With r2SCAN, we obtain for Zr8N7 (C2/m) a shear modulus of 134 GPa and a Young's modulus of 338 GPa.

Calculations on tetragonal LaNb2Ge2 (I4/mmm, tetragonal) with r2SCAN yield a shear modulus of 52 GPa and a Young's modulus of 136 GPa.